Computed values

r2SCAN predicts that InGaZnO₄ in the R3m structure with 2.78% H occupancy of the O positions (dopant density 1.4×10²¹ cm⁻³) (crystal with Ga and Zn in separate layers, periodic array of neutral dopants, site beside 1 Ga and 3 Zn, at the undoped r2SCAN lattice, site symmetry m, no spin-orbit coupling) (remark: not checked against measurements) has a relative band velocity at EF (doped/undoped, with the dopant-array band-folding correction) of 0.90, a spectral weight retained by the unfolded band at EF of 90 %, a fraction of the band's weight on hydrogen at the Fermi surface of 0.6 % and a fraction of the band on the replaced host atom prior to doping, at the Fermi surface of 1.2 %.
HSE06 on r²SCAN geometries gives SiGe (space group F-43m) doped with Sb to 1.5×10²¹ cm⁻³ (6.25% substitution of Si) (ordered-alloy model without spin-orbit coupling, periodic arrangement of neutral dopant atoms, undoped bulk r2SCAN cell dimensions) (remark: not checked against measurements) a relative band velocity at EF (doped/undoped, with the dopant-array band-folding correction) of 1.01, a spectral weight retained by the unfolded band at EF of 93 %, a fraction of the band's weight on antimony at the Fermi surface of 8.9 % and a fraction of the band on the replaced host atom prior to doping, at the Fermi surface of 3.0 %.
HSE06 on r²SCAN geometries gives C-doped Si₃Ge (P-4m2, 1.5×10²¹ cm⁻³, 4.17% of Si sites substituted) (ordered alloy, periodic array of neutral dopants, site beside 4 Si, at the undoped r2SCAN lattice, site symmetry -42m, no spin-orbit coupling) (remark: not checked against measurements; another form is close in energy, and other methods may prefer it) a conduction band velocity renormalization v/v_undoped at the nominal Fermi level for one electron per dopant (corrected for Brillouin-zone folding) of 0.96, a Bloch spectral weight of the unfolded CB where EF would lie if each dopant donated one electron of 92 %, a relative C weight in conduction-band states at the one-electron-per-dopant filling level of 1.8 % and a replaced-atom character of the undoped conduction band at the energy corresponding to a filling of one electron per dopant of 2.1 %.
LAK on r²SCAN geometries gives Pb-substituted Si (Fd-3m, dopant site fraction 3.12%, dopant density 1.5×10²¹ cm⁻³) (periodic charge-neutral doping, pristine r2SCAN lattice constants, SOC not included) (remark: not checked against measurements) a conduction band velocity renormalization v/v_undoped at the nominal Fermi level for one electron per dopant (corrected for Brillouin-zone folding) of 1.02, a Bloch spectral weight of the unfolded CB where EF would lie if each dopant donated one electron of 95 %, a relative Pb weight in conduction-band states at the one-electron-per-dopant filling level of 4.8 % and a replaced-atom character of the undoped conduction band at the energy corresponding to a filling of one electron per dopant of 3.1 %.
LAK on r²SCAN geometries gives 4H-SiC (P63mc) with Sb on 1.56% of the Si sites (7.6×10²⁰ cm⁻³) (periodic array of neutral dopants, site beside 4 C (hexagonal), at the undoped r2SCAN lattice, site symmetry 3m, no spin-orbit coupling) (remark: not checked against measurements; another form is close in energy, and other methods may prefer it) a relative band velocity at EF (doped/undoped, with the dopant-array band-folding correction) of 0.99, a spectral weight retained by the unfolded band at EF of 98 %, a fraction of the band's weight on antimony at the Fermi surface of 7.9 % and a fraction of the band on the replaced host atom prior to doping, at the Fermi surface of 1.2 %.
TASK on r²SCAN geometries gives β-phase Ga₂O₃ (C2/m) doped on O sites to Cl/(Cl + O) = 1.67 at.% (9.5×10²⁰ Cl atoms/cm³) (periodic array of neutral dopants, site beside 3 Ga (1 of them tetrahedral), at the undoped r2SCAN lattice, no spin-orbit coupling) (remark: not checked against measurements) a relative band velocity at EF (doped/undoped, with the dopant-array band-folding correction) of 0.99, a spectral weight retained by the unfolded band at EF of 98 %, a fraction of the band's weight on chlorine at the Fermi surface of 0.9 % and a fraction of the band on the replaced host atom prior to doping, at the Fermi surface of 0.8 %.
LAK on r²SCAN geometries predicts that Ge:Tl (Fd-3m, [Tl] = 6.8×10²⁰ cm⁻³, 1.56% of Ge sites) (periodically repeated neutral dopants, lattice constants fixed at the undoped r2SCAN values, no SOC, L-point conduction band edge) (remark: not checked against measurements) has a relative band velocity at EF (doped/undoped, with the dopant-array band-folding correction) of 0.99, a spectral weight retained by the unfolded band at EF of 78 %, a fraction of the band's weight on thallium at the Fermi surface of 6.6 % and a fraction of the band on the replaced host atom prior to doping, at the Fermi surface of 1.6 %.
r2SCAN gives InGaZnO4 (R3m) with Zr on 4% of the Ga sites (4.9×10²⁰ cm⁻³) (crystal with Ga and Zn in separate layers, periodic array of neutral dopants, at the undoped r2SCAN lattice, no spin-orbit coupling) (remark: not checked against measurements) a relative band velocity at EF (doped/undoped, with the dopant-array band-folding correction) of 0.98, a spectral weight retained by the unfolded band at EF of 99 %, a fraction of the band's weight on zirconium at the Fermi surface of 0.3 % and a fraction of the band on the replaced host atom prior to doping, at the Fermi surface of 0.6 %.
LAK on r²SCAN geometries predicts that Si:In (Fd-3m, [In] = 2.3×10²⁰ cm⁻³, 0.463% of Si sites) (periodic charge-neutral doping, pristine r2SCAN lattice constants, SOC not included) (remark: not checked against measurements; the mass is rough, as the band is strongly mixed) has a relative band velocity at EF (doped/undoped, with the dopant-array band-folding correction) of 0.86.
HSE06 on r²SCAN geometries gives InGaZnO₄ in the R3m structure with 25% Ca occupancy of the Zn positions (dopant density 3.1×10²¹ cm⁻³) (periodically doped crystal, Ga and Zn segregated by layer, neutral dopants, cell held at the pristine r2SCAN size and shape, no spin-orbit interaction) (remark: not checked against measurements) a conduction band velocity renormalization v/v_undoped at the nominal Fermi level for one electron per dopant (corrected for Brillouin-zone folding) of 1, a Bloch spectral weight of the unfolded CB where EF would lie if each dopant donated one electron of 94 %, a relative Ca weight in conduction-band states at the one-electron-per-dopant filling level of 0.6 % and a replaced-atom character of the undoped conduction band at the energy corresponding to a filling of one electron per dopant of 2.0 %.
TASK on r²SCAN geometries gives In2O3 (Ia-3) with Ge on 3.12% of the In sites (9.5×10²⁰ cm⁻³) (periodic array of neutral dopants, site beside 6 O, at the undoped r2SCAN lattice, site symmetry -3, no spin-orbit coupling) (remark: not checked against measurements; another form is close in energy, and other methods may prefer it) a relative band velocity at EF (doped/undoped, with the dopant-array band-folding correction) of 1, a spectral weight retained by the unfolded band at EF of 96 %, a fraction of the band's weight on germanium at the Fermi surface of 2.9 % and a fraction of the band on the replaced host atom prior to doping, at the Fermi surface of 1.7 %.
LAK on r²SCAN geometries gives ZnO (P63mc) with Nb on 6.25% of the Zn sites (2.6×10²¹ cm⁻³) (periodic array of neutral dopants, at the undoped r2SCAN lattice, no spin-orbit coupling) (remark: not checked against measurements) a relative band velocity at EF (doped/undoped, with the dopant-array band-folding correction) of 0.97, a spectral weight retained by the unfolded band at EF of 92 %, a fraction of the band's weight on niobium at the Fermi surface of 3.8 % and a fraction of the band on the replaced host atom prior to doping, at the Fermi surface of 2.7 %.
LAK on r²SCAN geometries predicts that InGaZnO₄ in the R3m structure with 6.25% S occupancy of the O positions (dopant density 3.1×10²¹ cm⁻³) (crystal with Ga and Zn in separate layers, periodic array of neutral dopants, site beside 1 Ga and 3 Zn, at the undoped r2SCAN lattice, site symmetry 3m, no spin-orbit coupling) (remark: not checked against measurements; another form is close in energy, and other methods may prefer it) has a conduction band velocity renormalization v/v_undoped at the nominal Fermi level for one electron per dopant (corrected for Brillouin-zone folding) of 1, a Bloch spectral weight of the unfolded CB where EF would lie if each dopant donated one electron of 92 %, a relative S weight in conduction-band states at the one-electron-per-dopant filling level of 2.4 % and a replaced-atom character of the undoped conduction band at the energy corresponding to a filling of one electron per dopant of 2.6 %.
TASK on r²SCAN geometries gives Ge:Al (Fd-3m, [Al] = 2.0×10²⁰ cm⁻³, 0.463% of Ge sites) (periodically repeated neutral dopants, lattice constants fixed at the undoped r2SCAN values, no SOC, L-point conduction band edge) (remark: not checked against measurements) a relative band velocity at EF (doped/undoped, with the dopant-array band-folding correction) of 0.99, a spectral weight retained by the unfolded band at EF of 98 %, a fraction of the band's weight on aluminum at the Fermi surface of 0.5 % and a fraction of the band on the replaced host atom prior to doping, at the Fermi surface of 0.5 %.
LAK on r²SCAN geometries predicts that Si:Te (Fd-3m, [Te] = 9.2×10²⁰ cm⁻³, 1.85% of Si sites) (periodic charge-neutral doping, pristine r2SCAN lattice constants, SOC not included) (remark: not checked against measurements; the mass is rough, as the band is strongly mixed) has a relative band velocity at EF (doped/undoped, with the dopant-array band-folding correction) of 0.87.
TASK on r²SCAN geometries predicts that InAs (F-43m) with Se on 3.12% of the As sites (5.6×10²⁰ cm⁻³) (periodic array of neutral dopants, at the undoped r2SCAN+rVV10 lattice, no spin-orbit coupling) (remark: not checked against measurements) has a relative band velocity at EF (doped/undoped, with the dopant-array band-folding correction) of 0.99, a spectral weight retained by the unfolded band at EF of 96 %, a fraction of the band's weight on selenium at the Fermi surface of 1.9 % and a fraction of the band on the replaced host atom prior to doping, at the Fermi surface of 1.3 %.
HSE06 on r²SCAN geometries gives GaAs (space group F-43m) doped with Se to 1.4×10²¹ cm⁻³ (6.25% substitution of As) (periodic charge-neutral doping, pristine r2SCAN lattice constants, SOC not included) (remark: not checked against measurements) a relative band velocity at EF (doped/undoped, with the dopant-array band-folding correction) of 0.98, a spectral weight retained by the unfolded band at EF of 90 %, a fraction of the band's weight on selenium at the Fermi surface of 5.2 % and a fraction of the band on the replaced host atom prior to doping, at the Fermi surface of 2.4 %.
LAK on r²SCAN geometries gives InAs (F-43m) with P on 6.25% of the As sites (1.1×10²¹ cm⁻³) (periodic array of neutral dopants, at the undoped r2SCAN+rVV10 lattice, no spin-orbit coupling) (remark: not checked against measurements) a conduction band velocity renormalization v/v_undoped at the nominal Fermi level for one electron per dopant (corrected for Brillouin-zone folding) of 0.99, a Bloch spectral weight of the unfolded CB where EF would lie if each dopant donated one electron of 100 %, a relative P weight in conduction-band states at the one-electron-per-dopant filling level of 3.3 % and a replaced-atom character of the undoped conduction band at the energy corresponding to a filling of one electron per dopant of 2.9 %.
TASK on r²SCAN geometries gives 3C-SiC (F-43m) with P on 0.926% of the C sites (4.5×10²⁰ cm⁻³) (periodic array of neutral dopants, at the undoped r2SCAN lattice, no spin-orbit coupling) (remark: not checked against measurements) a relative band velocity at EF (doped/undoped, with the dopant-array band-folding correction) of 1, a spectral weight retained by the unfolded band at EF of 95 %, a fraction of the band's weight on phosphorus at the Fermi surface of 1.4 % and a fraction of the band on the replaced host atom prior to doping, at the Fermi surface of 0.3 %.
LAK on r²SCAN geometries gives Si3Ge (P-4m2) with Sb on 2.08% of the Si sites (7.5×10²⁰ cm⁻³) (ordered alloy, periodic array of neutral dopants, site beside 2 Si and 2 Ge, at the undoped r2SCAN lattice, site symmetry mm2, no spin-orbit coupling) (remark: not checked against measurements; another form is close in energy, and other methods may prefer it) a relative band velocity at EF (doped/undoped, with the dopant-array band-folding correction) of 0.99, a spectral weight retained by the unfolded band at EF of 98 %, a fraction of the band's weight on antimony at the Fermi surface of 5.1 % and a fraction of the band on the replaced host atom prior to doping, at the Fermi surface of 1.5 %.
r2SCAN predicts that InGaZnO₄ in the R3m structure with 11.1% Lu occupancy of the In positions (dopant density 1.4×10²¹ cm⁻³) (periodically doped crystal, Ga and Zn segregated by layer, neutral dopants, cell held at the pristine r2SCAN size and shape, no spin-orbit interaction) (remark: not checked against measurements) has a conduction band velocity renormalization v/v_undoped at the nominal Fermi level for one electron per dopant (corrected for Brillouin-zone folding) of 0.99, a Bloch spectral weight of the unfolded CB where EF would lie if each dopant donated one electron of 97 %, a relative Lu weight in conduction-band states at the one-electron-per-dopant filling level of 0.8 % and a replaced-atom character of the undoped conduction band at the energy corresponding to a filling of one electron per dopant of 3.0 %.
r2SCAN predicts that heavily doped GaAs (F-43m) with 3.12% substitution of As by Ge ([Ge] = 6.9×10²⁰ cm⁻³) (periodic charge-neutral doping, pristine r2SCAN lattice constants, SOC not included) (remark: not checked against measurements) has a relative band velocity at EF (doped/undoped, with the dopant-array band-folding correction) of 1.01, a spectral weight retained by the unfolded band at EF of 88 %, a fraction of the band's weight on germanium at the Fermi surface of 7.1 % and a fraction of the band on the replaced host atom prior to doping, at the Fermi surface of 2.3 %.
LAK on r²SCAN geometries predicts that C2/m β-Ga₂O₃ with 8.33% Zr-for-Ga substitution (3.2×10²¹ dopants per cm³) (uncharged dopants in a regular array, each next to 6 oxygen atoms, r2SCAN lattice as before doping, SOC ignored) (remark: not checked against measurements; the mass is rough, as the band is strongly mixed) has a relative band velocity at EF (doped/undoped, with the dopant-array band-folding correction) of 0.72.
LAK on r²SCAN geometries predicts that InGaZnO4 (R3m) with Ti on 4% of the Ga sites (4.9×10²⁰ cm⁻³) (crystal with Ga and Zn in separate layers, periodic array of neutral dopants, at the undoped r2SCAN lattice, no spin-orbit coupling) (remark: not checked against measurements) has a relative band velocity at EF (doped/undoped, with the dopant-array band-folding correction) of 0.98, a spectral weight retained by the unfolded band at EF of 99 %, a fraction of the band's weight on titanium at the Fermi surface of 0.3 % and a fraction of the band on the replaced host atom prior to doping, at the Fermi surface of 0.7 %.
TASK on r²SCAN geometries predicts that heavily doped SiGe (F-43m) with 3.7% substitution of Si by B ([B] = 8.7×10²⁰ cm⁻³) (ordered-alloy model without spin-orbit coupling, periodic arrangement of neutral dopant atoms, undoped bulk r2SCAN cell dimensions) (remark: not checked against measurements) has a relative band velocity at EF (doped/undoped, with the dopant-array band-folding correction) of 1, a spectral weight retained by the unfolded band at EF of 99 %, a fraction of the band's weight on boron at the Fermi surface of 2.0 % and a fraction of the band on the replaced host atom prior to doping, at the Fermi surface of 1.5 %.
r2SCAN gives bulk ZnO (P63mc) in which gallium occupies 2.78% of the zinc positions (impurity density 1.2×10²¹ cm⁻³) (periodic charge-neutral doping, pristine r2SCAN lattice constants, SOC not included) (remark: not checked against measurements) a relative band velocity at EF (doped/undoped, with the dopant-array band-folding correction) of 1, a spectral weight retained by the unfolded band at EF of 98 %, a fraction of the band's weight on gallium at the Fermi surface of 2.1 % and a fraction of the band on the replaced host atom prior to doping, at the Fermi surface of 1.2 %.
HSE06 on r²SCAN geometries predicts that heavily doped SiGe (F-43m) with 3.7% substitution of Si by Sb ([Sb] = 8.7×10²⁰ cm⁻³) (ordered-alloy model without spin-orbit coupling, periodic arrangement of neutral dopant atoms, undoped bulk r2SCAN cell dimensions) (remark: not checked against measurements) has a relative band velocity at EF (doped/undoped, with the dopant-array band-folding correction) of 1.01, a spectral weight retained by the unfolded band at EF of 99 %, a fraction of the band's weight on antimony at the Fermi surface of 4.9 % and a fraction of the band on the replaced host atom prior to doping, at the Fermi surface of 1.7 %.
TASK on r²SCAN geometries gives 3C-SiC (F-43m) with Sn on 1.56% of the Si sites (7.6×10²⁰ cm⁻³) (periodic array of neutral dopants, at the undoped r2SCAN lattice, no spin-orbit coupling) (remark: not checked against measurements) a conduction band velocity renormalization v/v_undoped at the nominal Fermi level for one electron per dopant (corrected for Brillouin-zone folding) of 0.99, a Bloch spectral weight of the unfolded CB where EF would lie if each dopant donated one electron of 99 %, a relative Sn weight in conduction-band states at the one-electron-per-dopant filling level of 1.9 % and a replaced-atom character of the undoped conduction band at the energy corresponding to a filling of one electron per dopant of 1.1 %.
r2SCAN gives heavily doped SiGe (F-43m) with 3.7% substitution of Si by Ga ([Ga] = 8.7×10²⁰ cm⁻³) (ordered-alloy model without spin-orbit coupling, periodic arrangement of neutral dopant atoms, undoped bulk r2SCAN cell dimensions) (remark: not checked against measurements) a relative band velocity at EF (doped/undoped, with the dopant-array band-folding correction) of 1, a spectral weight retained by the unfolded band at EF of 91 %, a fraction of the band's weight on gallium at the Fermi surface of 5.4 % and a fraction of the band on the replaced host atom prior to doping, at the Fermi surface of 1.5 %.
HSE06 on r²SCAN geometries predicts that β-phase Ga₂O₃ (C2/m) doped on Ga sites to Hf/(Hf + Ga) = 2.5 at.% (9.5×10²⁰ Hf atoms/cm³) (uncharged dopants in a regular array, each next to 6 oxygen atoms, r2SCAN lattice as before doping, SOC ignored) (remark: not checked against measurements) has a relative band velocity at EF (doped/undoped, with the dopant-array band-folding correction) of 1.01, a spectral weight retained by the unfolded band at EF of 98 %, a fraction of the band's weight on hafnium at the Fermi surface of 0.8 % and a fraction of the band on the replaced host atom prior to doping, at the Fermi surface of 1.3 %.
LAK on r²SCAN geometries predicts that GaAs (F-43m) with Sn on 6.25% of the Ga sites (1.4×10²¹ cm⁻³) (periodic array of neutral dopants, at the undoped r2SCAN lattice, no spin-orbit coupling) (remark: not checked against measurements) has a relative band velocity at EF (doped/undoped, with the dopant-array band-folding correction) of 0.98, a spectral weight retained by the unfolded band at EF of 83 %, a fraction of the band's weight on tin at the Fermi surface of 13 % and a fraction of the band on the replaced host atom prior to doping, at the Fermi surface of 3.9 %.
HSE06 on r²SCAN+rVV10 geometries predicts that 2H-MoS₂ (space group P63/mmc) with As replacing 2.08% of the S atoms (7.7×10²⁰ cm⁻³) (layered bulk, neutral dopants in a periodic supercell, undoped r2SCAN+rVV10 lattice parameters, without SOC) (remark: not checked against measurements) has a relative band velocity at EF (doped/undoped, with the dopant-array band-folding correction) of 1, a spectral weight retained by the unfolded band at EF of 89 %, a fraction of the band's weight on arsenic at the Fermi surface of 3.9 % and a fraction of the band on the replaced host atom prior to doping, at the Fermi surface of 0.7 %.